Calculated properties

zinc blende Al0.83Sc0.17N with Ga on 16.7% of the cation sites, stress-free, one quasi-random Al32Sc8Ga8N48 cell by HSE06 on r2SCAN+rVV10 geometries (remark: not checked against measurements) => energy relative to the wurtzite phase 70.9 meV per formula unit
rock salt GaN with Ca on 12.5% of the cation sites and Zr on 12.5% of the cation sites, stress-free, one quasi-random Ga36Ca6Zr6N48 cell by HSE06 on r2SCAN+rVV10 geometries (remark: the same calculation in r2SCAN+rVV10 missed its lab check) => energy relative to the wurtzite phase 515.9 meV per formula unit
rock salt AlN, stress-free by HSE06 on r2SCAN+rVV10 geometries (remark: the same calculation in r2SCAN+rVV10 missed its lab check) => energy relative to the wurtzite phase 290.4 meV per formula unit
zincblende GaN with 33.3% In cation substitution, stress-free, one quasi-random Ga32In16N48 cell by r2SCAN+rVV10 (remark: not checked against measurements) => energy relative to the wurtzite phase 11.8 meV per formula unit
Er-substituted GaN in the layered hexagonal phase, kept flat, with Er at 25% cation-site occupancy, stress-free, one quasi-random Ga36Er12N48 cell by r²SCAN (remark: not checked against measurements) => energy relative to the wurtzite phase 317.0 meV per formula unit
In-substituted Ga0.75Sc0.25N in the layered hexagonal phase, kept flat, with In at 16.7% cation-site occupancy, stress-free, one quasi-random Ga28Sc12In8N48 cell by r2SCAN+rVV10 (remark: not checked against measurements) => energy relative to the wurtzite phase 242.8 meV per formula unit
layered hexagonal (held flat) GaN with Mg on 4.17% of the cation sites and Zr on 4.17% of the cation sites, stress-free, one quasi-random Ga44Mg2Zr2N48 cell by DFT-LDA (remark: not checked against measurements) => energy relative to the wurtzite phase 408.2 meV per formula unit
GaN in the zinc blende structure with compensating vacancy concentrations of 4.17% on the cation sublattice and 4.17% on the nitrogen sublattice, stress-free, Ga46N46 cell by HSE06 on r2SCAN+rVV10 geometries (remark: not checked against measurements) => energy relative to the wurtzite phase 34.8 meV per formula unit
Nd-substituted AlN in the layered hexagonal phase, kept flat, with Nd at 8.33% cation-site occupancy, stress-free, one quasi-random Al44Nd4N48 cell by HSE06 on r2SCAN+rVV10 geometries (remark: not checked against measurements) => energy relative to the wurtzite phase 253.9 meV per formula unit
zinc blende Al0.67Sc0.33N with Ga on 50% of the cation sites, stress-free, one quasi-random Ga24Sc16Al8N48 cell by r²SCAN (remark: not checked against measurements) => energy relative to the wurtzite phase 67.8 meV per formula unit
zinc blende Al0.67Sc0.33N with Ge on 18.8% of the cation sites and compensating vacancies on 6.25% of the cation sites, stress-free, one quasi-random Al20Sc16Ge9N48 cell by GGA-PBEsol (remark: not checked against measurements) => energy relative to the wurtzite phase 94.2 meV per formula unit
Sc-substituted GaN in the layered hexagonal phase, kept flat, with Sc at 66.7% cation-site occupancy, stress-free, one quasi-random Sc32Ga16N48 cell by HSE06 on r2SCAN+rVV10 geometries (remark: not checked against measurements) => energy relative to the wurtzite phase 10.9 meV per formula unit